Calculated properties

Calculations on tetragonal PtNi₃ (I4/mmm) (no spin) with PBEsol yield an atomic volume of 12 Å³/atom.
Calculations on rhombohedral Sc₄RhCu₂Ga (R3̄m) with PET-OMat-S (machine-learned potential) yield an atomic volume of 18 Å³/atom.
Calculations on hexagonal WSSe (P6̄m2) (+0.5% biaxial strain in the (0001) plane) with GFN1-xTB (tight binding) (remark: doubtful: it relaxed to a cell whose proportions differ from the given one's by over 8%) yield an atomic volume of 18 Å³/atom.
With HSE06+D3, we obtain for rhombohedral C₄Cl₃CoO₄Si (R3) an atomic volume of 20 Å³/atom.